{"compound": "sanguite (KCuCl3)", "space_group": "P21/c", "method": "r2SCAN+rVV10", "highest phonon frequency ω_max [cm⁻¹]": 339, "DOS-weighted average phonon frequency ωav [cm⁻¹]": 152, "equivalent Debye temperature for the first phonon frequency moment [K]": 291, "largest gap in the vibrational density of states (VDOS) [cm⁻¹]": 54, "zero-point vibrational energy (ZPVE) [meV per atom]": 28.2, "specific isochoric heat capacity cv at T = 298 K [J/g·K]": 0.564}
{"compound": "CrVO4-type indium orthovanadate", "system": "electron carriers", "method": "r2SCAN with spin–orbit coupling", "thermoelectric power at 900 K and a carrier density of 1e+18 cm⁻³ [μV K⁻¹]": -814, "thermoelectric power at 900 K and a carrier density of 1e+19 cm⁻³ [μV K⁻¹]": -616, "thermoelectric power at 900 K and a carrier density of 1e+20 cm⁻³ [μV K⁻¹]": -418, "thermoelectric power at 900 K and a carrier density of 1e+21 cm⁻³ [μV K⁻¹]": -225}